Calculations on the etch step (*O)3Si(CH3) + HF(g) + H2O(g) → (*O)2SiF(CH3) + *OH + H2O(g) (HF breaking the Si-O back bond, with H2O as the proton's relay) on α-cristobalite SiO2(101) slab terminated by 4.9 single Si–OH groups per nm² of surface (supercell cross-section 1.63 nm²) with transition-state theory on HSE06-D3(BJ)//r²SCAN+rVV10 (remark: r2SCAN+rVV10 missed its lab check on barriers; the products lie above the transition state) yield a log10 of the rate constant of crossing the barrier in s⁻¹ (from the adsorbed state, 25 °C) of -17.1, a log10 of the rate constant of crossing the barrier in s⁻¹ (from the adsorbed state, 250 °C) of -4.4 and a log10 of the rate constant of crossing the barrier in s⁻¹ (from the adsorbed state, 600 °C) of 2.4. With transition-state theory on HSE06-D3(BJ)//r²SCAN+rVV10, we obtain for the reaction H* + H* → H2(g) (recombinative desorption; both atoms leave one Si atom) with both atoms from the first of two neighbouring top atoms that aren't dimerised (SiH-H and SiH-H) on H-covered Si(001)-2×1, strained by −3.0% in its plane (2.22 nm² cell) (remark: r2SCAN+rVV10 missed its lab check on barriers) a log10 of the rate constant of crossing the barrier in s⁻¹ (400 °C) of 0.0, a log10 of the rate constant of crossing the barrier in s⁻¹ (600 °C) of 3.4, a log10 of the rate constant of crossing the barrier in s⁻¹ (800 °C) of 5.6 and a log10 of the rate constant of crossing the barrier in s⁻¹ (1000 °C) of 7.1. With transition-state theory on ωB97M-V//r²SCAN+rVV10, we obtain for the reaction H* + H* → H2(g) (recombinative desorption; both atoms leave one Ge atom) with both atoms from the first of two neighbouring top atoms that aren't dimerised (GeH-H and GeH-H) on H-covered Si(001)-2×1, with its top three layers of Ge (periodic surface cell, 2.36 nm²) (remark: r2SCAN+rVV10 missed its lab check on barriers) a log10 of the rate constant of crossing the barrier in s⁻¹ (400 °C) of 0.6, a log10 of the rate constant of crossing the barrier in s⁻¹ (600 °C) of 3.6, a log10 of the rate constant of crossing the barrier in s⁻¹ (800 °C) of 5.5 and a log10 of the rate constant of crossing the barrier in s⁻¹ (1000 °C) of 6.8.